{"formula": "bond-breaking step RhCl(PF3)2* → Rh(PF3)2* + Cl* on hydrogen-precovered rhodium (211), 11.2 H nm⁻²", "case": "in-plane cell area 1.78 nm²", "xc": "r2SCAN+rVV10//rev-vdW-DF2", "remark": "the same calculation in rev-vdW-DF2 missed its lab check on clean surfaces' barriers; no saddle, as the path falls straight to the products; the slab's lower magnetic state isn't used; a reactant or product has no intact minimum", "highest energy on the proposed pathway, relative to the vapour-phase reactant [eV]": -4.22}
{"formula": "bare Pd(111)", "case": "ordered monolayer of the phosphonic acid C18H39O3P (R-PO(OH)2 → RPO3H* + ½ H2, R = octadecyl), 5.09 molecules per nm², 1 per cell", "xc": "rev-vdW-DF2", "remark": "this kind of calculation missed its lab check; r2SCAN+rVV10's magnetism here may be an artefact; such changes were mostly too negative", "ΔWF upon coating [eV]": -1.66}
{"formula": "amorphous GeS2", "case": "reaction Ge-S + H2S → Ge-SH + H-S of one molecule with one Ge-S bond, at one 2.15 Å bond picked for a low transition state, with the attacked Ge bonded to 3 S, and the leaving S to 2 Ge at an angle of 105° to the bond, at the transition state", "xc": "r2SCAN+rVV10", "remark": "a learned potential made the glass; the attacked bond doesn't fully break", "q_Bader(attacked Ge) [e]": 1.36, "Bader effective charge of the departing S atom [e]": -0.59, "Bader charge on the S atom of the molecule [e]": -0.23, "QTAIM charge of the transferred H atom [e]": 0.26}
{"formula": "MoSi2", "sg": "I4/mmm, #139", "case": "vacancy on the Mo sublattice", "xc": "PBEsol + dilute-defect thermodynamics with r2SCAN vibrations", "remark": "the same calculation in r2SCAN missed its lab check on diffusion in compounds; may not be converged with the cell's size", "log10 ceq (per lattice site) at 400 °C, stoichiometric composition": -17.1, "log10 of the equilibrium defect concentration per lattice site at 400 °C with 0.2 at.% excess Mo": -37.3, "log10 of the equilibrium defect concentration per lattice site at 400 °C with 0.2 at.% excess Si": -2.6}
{"formula": "initially clean rutile GeO2(110) with 3.7 O atoms per nm² each replaced by 2 Cl atoms", "case": "surface area of 1.07 nm² per cell", "xc": "HSE06//r2SCAN+rVV10", "remark": "sensitive to the slab's thickness", "highest occupied energy level in the top half of the slab with respect to vacuum [eV]": -8.29, "lowest unoccupied state in the upper half of the slab, referenced to the vacuum level [eV]": -4.81}
{"formula": "Ru(10-10) with 6.5×10¹⁴ cm⁻² Cl adsorbed on the terrace", "case": "etch step *RuO2 + *Cl → RuO2Cl(g) (the Ru is an adatom, and takes Cl from the terrace), surface area of 0.92 nm² per cell", "xc": "rev-vdW-DF2//r2SCAN+rVV10", "remark": "not checked against measurements; its electronic state is in doubt; r2SCAN+rVV10's magnetism here may be an artefact", "ΔEr for forming the adsorbed products, before they desorb [eV]": 0.22}
{"formula": "low-cristobalite SiO2(101) carrying 4.9 single (Q³) SiOH groups per 100 Å²", "case": "reaction O-WF4(OH)* + H2O → O-WF3(OH)2* + HF (co-reactant's ligand exchange; following O-H* + WF6 → O-WF5* + HF and then O-WF5* + H2O → O-WF4(OH)* + HF; the grafted W is bonded to one O of the surface), in-plane supercell area of 1.63 nm²", "xc": "HSE06-D3(BJ)//r2SCAN+rVV10 with a ωB97M-V cluster correction", "remark": "not checked against measurements", "binding energy of the reactant to the surface (negative if bound) [eV]": -0.82, "reaction energy with reactants and products at infinite separation [eV]": 0.29, "reaction energy ΔE from non-interacting reactants to adsorbed products, desorption not included [eV]": -0.16, "desorption energy of the gaseous byproduct [eV]": 0.45}
{"formula": "neutral aqueous hydrolysis of Hf(OH)3–OHf(OH)3 (a cluster mimicking HfO2) at the Hf–O bond", "case": "+6 explicit H2O, pure H2O, hydrolysis", "xc": "r2SCAN-D4/SMD//B3LYP-D4", "remark": "this method missed its lab check; the change with temperature is unreliable; the metal has fewer neighbors than in many solids, so may react far more easily than its film; the metal may hold too few waters; ωB97M-V's barriers on metals are below measured ones; forms with a further bridge, which can be much lower, were left out", "log₁₀(k_TST/s⁻¹) per bond (pure H₂O, 80 °C)": 6.0, "log₁₀(k_TST/s⁻¹) per bond (pure H₂O, 160 °C)": 7.3}